Simulation summary

Compound; System; Functional; Remark; ¹⁷O C_Q [MHz]
amorphous InGaZnO4; O atom (bonded to 2 In, 1 Ga and 1 Zn at 1.95 to 2.27 Å), defect-free, quenched sample 6; r2SCAN with semicore states; "such values missed their lab check; a learned potential made the glass"; 1.53